DFT results

With DD-RSH-CAM, we obtain for Nb on Al's site in GaAl3P4 (P-43m) (an ordered alloy) a Nb–P nearest-neighbour bond length for charge +2 of 2.39 Å, a distance of the Nb atom from the lattice site, charge +2 of 0.01 Å, a Nb–P nearest-neighbour bond length for charge +1 of 2.42 Å, a distance of the Nb atom from the lattice site, charge +1 of 0.02 Å, a Nb–P nearest-neighbour bond length for charge 0 of 2.45 Å and a distance of the Nb atom from the lattice site, charge 0 of 0.01 Å.